Computed values

- TiNb3C4 (Pm-3m): PBE (remark: doubtful: it includes the strain energy of another functional's geometry) energy of mixing from TiC and NbC in the Fm-3m structure -31.40 meV/atom